[r²SCAN+rVV10] tetragonal Mg2NiNF3 (space group P4/mmm, tetragonal): net spin moment = 0.00 μB per atom
[r2SCAN] orthorhombic AlVBO4 (space group Pnma, orthorhombic): net spin moment = 0.00 μB per atom
[PBE] orthorhombic Cs2SiAs2 (space group Ibam, orthorhombic): formation energy per atom = -0.48 eV/atom
[r2SCAN] tetragonal Nb2Co2In (space group P4/mbm, tetragonal): formation energy per atom = -0.10 eV/atom
[GW (G0W0 from r²SCAN)] Ra2PbSn2S5 (space group P-1), start: r²SCAN: computed band-gap energy = 2.30 eV
[r2SCAN] tetragonal LuU4O4S5 (space group I4/mmm, tetragonal) (remark: the magnetic order is undecided): net spin moment = 0.63 μB per atom
[r²SCAN+U fit to orders] brownmillerite-type Sr2MnAlO5, transition: Néel: Curie-Weiss temperature from energy mapping = -94 K, spin-wave bandwidth (total-energy mapping method) = 12 meV, spin-wave velocity vsw from exchange constants fitted to different magnetic orders = 5.1 km s⁻¹
[r²SCAN+rVV10] monoclinic OsTcI4Cl2 (space group C2/m, monoclinic): net spin moment = 0.00 μB per atom